First-principles data

crystal & system & method & remark & Bader charge of Ir (ground state) [e] & Bader charge of Ir (with the core hole, counting its charge) [e] \\
\hline
pristine Ir(111) & surface Ir atom (bonded to 9 Ir, and to C of the adsorbate; 0.1 Å above the adsorbate-free surface's top heavy atom; one of 2 alike) beside reacted GaMe3 (split into CH3Ga (on Ir) and 2 × CH3 (on Ir)), surface coverage 0.98 nm⁻² & r2SCAN on r2SCAN+rVV10 geometries & other products may be lower & 0.08 & -0.10 \\